DFT results

| compound | symmetry | system | method | remark | result |
|---|---|---|---|---|---|
| the reaction Al(CH3)I* → AlI* + CH3* on Al/Cu-terminated η2-CuAl(001) (axes b < c < a) | - | - | r²SCAN+rVV10//rev-vdW-DF2 | this method puts whole depositions too far uphill | energy change of the surface reaction, each species adsorbed on its own 0.03 eV |
| orthorhombic TiSi | Pnma | Rh-on-Ti substitution (Rh$_\text{Ti}$), Δμ$_i$ ≤ 0 and vacancy E$_f$ ≥ 0 as the only bounds on the rich limits, no limits from other compounds | PBEsol on r²SCAN geometries | not checked against measurements | Rh impurity formation energy in the Ti-rich limit, referenced to bulk Rh 1.36 eV; Rh impurity formation energy in the Si-rich limit, referenced to bulk Rh -0.35 eV |
| beta-Si$_3$N$_4$ (0001) (clean surface) | - | N atom (bonded to 2 C and Sn; N-C 1.44 Å, N-Sn 2.04 Å) of intact adsorbed Sn(NMe2)4, at a coverage of 0.67/nm² | r²SCAN ΔSCF on r²SCAN+rVV10 geometries | its lab check passed, but had no case like this; the surface is metastable, as it has a lower form | E$_B$(N 1s) (adsorbate-free surface E$_{vac}$ = 0, calibrated to one experimental line) 403.99 eV; N 1s chemical shift referenced to the substrate's own N 1s line 1.35 eV; initial-state contribution to the substrate-referenced nitrogen 1s binding-energy shift 1.01 eV; N 1s XPS shift due to final-state effects, measured from the substrate's own peak 0.34 eV |
| InN:C (P6₃mc) with [C] = 4.5×10²⁰ cm⁻³ (1.39% of In sites) | - | periodic array of neutral dopants, undoped r2SCAN lattice, site symmetry m, no SOC | LAK on r²SCAN geometries | not checked against measurements | ΔE$_V$ on doping (host-core aligned) -0.026 eV; band-unfolding weight of the VBM state 84 %; C share of the VB edge 0.0 %; CBM energy of the doped crystal relative to the pristine CBM, after alignment at the host cores -0.077 eV; retained spectral weight at the conduction band minimum (CBM) 73 %; percentage contribution of carbon to the conduction band minimum (CBM) 0.4 % |